{"compound": "PbB2ZrO6", "space_group": "R-3", "method": "HSE06", "theoretical smallest direct gap [eV]": 5.589}
{"compound": "C10H6Se2", "space_group": "P-1", "system": "at 1.5 GPa", "method": "r2SCAN+rVV10", "theoretical smallest direct gap [eV]": 2.216}
{"compound": "ordered RuSi0.75Ge0.25", "space_group": "R3", "method": "r2SCANh", "theoretical smallest direct gap [eV]": 0.730}
{"compound": "Hf2PbSrO6", "space_group": "Imm2", "system": "+0.75% biaxial strain in the (100) plane", "method": "HSE06", "theoretical smallest direct gap [eV]": 4.955, "median energy of the optical transitions [eV]": 8.878, "energy relative to the unstrained cell [meV/atom]": 1.435, "mean in-plane stress, positive in tension [GPa]": 2.477}